With DFT (r2SCAN), we obtain for the monoclinic SnZnAsP (010) surface (space group Cc, No. 9) (12.2 Å film) a calculated direct band gap of 1.056 eV.

With PBE+D3(BJ), we obtain for hexagonal NbTaSe2Te2 (space group P-6m2, No. 187) (remark: doubtful) a DOS within ~0.4 eV of E_F of 0.796 states/eV per atom.

With HSE06@PBE, we obtain for a sheet of Sn2SiGeSe6S2 an ionization potential of 6.37 eV.

With DFT (PBE), we obtain for a thin (11-20)-oriented layer of niobium diboride (about 9 Å thick, with Ta for the outermost Nb) a DOS within ~0.2 eV of E_F of 0.283 states/eV per atom.